First-principles data

r²SCAN gives sodium strontium niobium oxide (Na$_{3}$SrNb$_{4}$O$_{12}$) (Im$\bar{3}$) a ρ$_{calc}$ of 4.94 g/cm^3, an E$_{hull}$ (compound itself excluded from the hull) of -12 meV atom⁻¹, an atomisation energy per atom of 6.10 eV per atom and a total DOS at the Fermi energy of 0.16 per eV per atom.

r2SCANh gives CaMgAuI5 (C2/m) a net magnetic moment μ of 0.0 Bohr magnetons per atom.

HSE gives Li2C2 (Immm) a calculated direct band gap of 4.68 eV.

r2SCAN+rVV10 gives the (0001) surface of Ti2Bi2N (R-3m) an electron work function of 4.1 eV.

r²SCAN gives CoFe$_{4}$As$_{4}$H (I4/m) a largest atomic magnetic moment of 2.38 μB, a volume magnetization μ$_{0M}$ of 0.00 T, an absolute spin polarisation at the Fermi level of 0.00 % and a magnetic energy difference ΔE = E$_{other}$ − E$_{FM}$ (lowest-energy other order) of -37 meV per magnetic atom.

r2SCAN+rVV10 predicts that CsPt6Te2 (P4/mmm) has a heat of formation of -0.2 eV per atom.

r2SCAN+rVV10 gives Sr5Sn2As6 (Pbam) a donor level depth E$_{C}$ − E$_{D}$ (hydrogenic model) of 7.2 meV, a donor Bohr radius of 58.2 Å and a static relative permittivity ε$_{r}$ screening a point charge of 17.0.

r2SCAN+U gives columbite-type nickel metavanadate (remark: the magnetic order is undecided) a net magnetic moment μ of 0.2 Bohr magnetons per atom.

r2SCANh predicts that calcium zirconium carbide (Ca$_{11}$ZrC$_{24}$) (C2/m) has an average volume per atom of 16 Å3/atom.

r²SCAN gives half-Heusler PtHfGe (F$\bar{4}$3m) a bulk modulus B of 164 GPa.

r²SCAN predicts that intermetallic CoIr$_{2}$ (P$\bar{6}$m2) has a bulk modulus B of 312 GPa.

HSE predicts that rutile zinc fluoride has a calculated electronic band gap of 6.1 eV. As measured, it has a band gap of 7.0 eV.